First-principles data

Rhodium on the zirconium site (RhZr) in monoclinic zirconium(IV) oxide [P2₁/c] was studied in HSE06 hybrid DFT, where its closest rhodium–oxygen distance, charge state +3 equals 1.81 angstrom, its magnitude of the Rh displacement from its lattice site for defect charge +3 equals 0.43 angstrom, its closest rhodium–oxygen distance, charge state +1 equals 1.82 angstrom, its magnitude of the Rh displacement from its lattice site for defect charge +1 equals 0.31 angstrom, its closest rhodium–oxygen distance, charge state 0 equals 1.91 angstrom and its magnitude of the Rh displacement from its lattice site for defect charge 0 equals 0.25 angstrom.